Ca2SnTe3 (Immm), (010) surface, 9.5 Å film / HSE / average distance from each atom to its closest neighbor 3.127 Å / extent of the slab's atomic coordinates along the surface normal 6.576 Å / shortest interatomic distance 3.048 Å
M-type LuTaO₄ (C2/c, No. 15) / DD-RSH-CAM / calculated largest gap near EF 6.938 eV / calculated highest occupied to lowest unoccupied eigenvalue gap 6.938 eV
CsZnAs (C2/m), (010) surface, 6.3 Å film / HSE / electron affinity 2.57 eV
tetragonal Mo₂NiAl₅ (P4/mmm, No. 123), Mn incorporated on the Mo sublattice (next to 12 Al), 1/8 substitution / GGA-PBEsol / near-Fermi-level density of states (DOS, window half-width ≈ 0.4 eV) 0.699 states/eV per atom / electron spin polarization in an energy window around EF 2.11 % / net spin magnetization integrated over the cell 1.112 μ_B / maximum atom-resolved spin moment 1.962 μ_B
trigonal TaNb₂VN₄ (P3m1, No. 156), neutral vanadium-site vacancy, supercell of 32 atoms / HSE / near-Fermi-level density of states (DOS, window half-width ≈ 0.4 eV) 0.172 states/eV per atom / electron spin polarization in an energy window around EF 15.07 % / net spin magnetization integrated over the cell 1.903 μ_B / maximum atom-resolved spin moment 0.771 μ_B
tetragonal CaMnSb₂ (P4/nmm, No. 129) / rev-vdW-DF2 (remark: not the ground state) / near-Fermi-level density of states (DOS, window half-width ≈ 0.2 eV) 0.664 states/eV per atom / electron spin polarization in an energy window around EF -7.21 % / maximum atom-resolved spin moment 2.973 μ_B
tetragonal Nb₄O₅(001) surface (P4₂/nmc, No. 137), 4.8 Å thin film / BLYP / near-Fermi-level density of states (DOS, window half-width ≈ 0.2 eV) 0.576 states/eV per atom
tetragonal Co₈Ge (I4/mmm, No. 139), neutral interstitial H atom, supercell of 27 atoms / r²SCAN / near-Fermi-level density of states (DOS, window half-width ≈ 0.4 eV) 0.793 states/eV per atom / electron spin polarization in an energy window around EF -64.55 % / net spin magnetization integrated over the cell 41.87 μ_B / maximum atom-resolved spin moment 1.891 μ_B
monoclinic Ba₂CoB₂O₆ (C2/m, No. 12) / r2SCAN+rVV10 (remark: not the ground state; doubtful: it includes the strain energy of another functional's geometry) / ΔHf -2.69 eV per atom
L10 PtHg(110) surface, 16.8 Å thin film / WC (remark: doubtful: it includes the strain energy of another functional's geometry) / γ_surf 1.10 J m⁻²
La4SnPbO10 (P2/m) / r²SCAN / average volume per atom 13.9 Å³/atom
hexagonal La₃Pd₂NiSn₃(101̄0) surface (P6̄2m, No. 189), 6.6 Å thin film / optPBE-vdW / calculated band gap Eg 0.00 eV
cubic KTaO₃, Li incorporated on the Ta sublattice, 1/8 substitution / PBEsol+SOC / calculated largest gap near EF 1.769 eV / calculated highest occupied to lowest unoccupied eigenvalue gap 0.000 eV [experiment: undoped KTaO3 (Pm-3m): band gap = 3.42 eV]
monoclinic Na₂ZnGeO₄ (Pc, No. 7), neutral Zn-on-Na antisite defect (site 1 of 2), 32-atom simulation cell, with respect to the elemental phases / r²SCAN / formation enthalpy 2.45 eV
LaCoNiAs2, (100) film, about 8 Å thick, with Ce for the outermost La / GGA-PBEsol (remark: doubtful) / near-Fermi-level density of states (DOS, window half-width ≈ 0.2 eV) 1.424 states/eV per atom / maximum atom-resolved spin moment 0.535 μ_B
tetragonal Ba₂MgZn₃Si₄ (P4̄m2, No. 115), Li incorporated on the Zn sublattice (4-fold site), 1/12 substitution / HSE / substitutional energy 0.31 eV